DFT results

CdHg3SSeTe2 [Cm, No. 8] | Stillinger-Weber (force field) | vt (polycrystal): 1.570 km/s | Debye temperature ΘD from the average sound velocity: 168.8 K
SnSi3S8 [P-4] | PBEsol | vt (polycrystal): 2.382 km/s | Debye temperature ΘD from the average sound velocity: 275.6 K
Ti4AlAg3 [I4/mmm, No. 139] | EAM (force field) | vt (polycrystal): 2.038 km/s | Debye temperature ΘD from the average sound velocity: 262.8 K
NaLiCu2Br4 [I222, No. 23] | PBEsol (remark: doubtful: it relaxed to a cell whose proportions differ from the given one's by over 8%) | vt (polycrystal): 0.934 km/s | Debye temperature ΘD from the average sound velocity: 107.9 K
SrAg2SiS3Se [P1, No. 1] | PBEsol | vt (polycrystal): 1.921 km/s | Debye temperature ΘD from the average sound velocity: 229.7 K
Cr2Ru5Ir [I4/mmm, No. 139] | PBEsol (remark: not the ground state; doubtful) | vt (polycrystal): 3.791 km/s | Debye temperature ΘD from the average sound velocity: 533.9 K
Li3SbSe2S2 [Fmm2] | PBEsol | vt (polycrystal): 1.796 km/s | Debye temperature ΘD from the average sound velocity: 211.1 K
ScInN2 [P2/m] | LDA | vt (polycrystal): 4.220 km/s | Debye temperature ΘD from the average sound velocity: 618.6 K
InAlS2 [Cc] | PBEsol | vt (polycrystal): 2.349 km/s | Debye temperature ΘD from the average sound velocity: 273.2 K
Cu3Al3Se4S2 [Cm] | PBEsol | vt (polycrystal): 2.276 km/s | Debye temperature ΘD from the average sound velocity: 279.3 K
VNbSiGe [Pmm2, No. 25] | HSE06 | vt (polycrystal): 3.186 km/s | Debye temperature ΘD from the average sound velocity: 431.6 K
BeCd5S4Se2 [Cm, No. 8] | PBEsol | vt (polycrystal): 1.951 km/s | Debye temperature ΘD from the average sound velocity: 227.3 K
Ta2AsP3 [P1, No. 1] | PET-OMAD-S (machine-learned potential) | vt (polycrystal): 3.312 km/s | Debye temperature ΘD from the average sound velocity: 432.6 K
Cs3Bi3Se5S [Cm] | PBEsol | vt (polycrystal): 1.708 km/s | Debye temperature ΘD from the average sound velocity: 177.6 K
MgInGaTe2S2 [P1, No. 1] | PBEsol | vt (polycrystal): 1.893 km/s | Debye temperature ΘD from the average sound velocity: 207.2 K
GaVO4 [Cmcm, No. 63] | PBEsol | vt (polycrystal): 3.612 km/s | Debye temperature ΘD from the average sound velocity: 529.4 K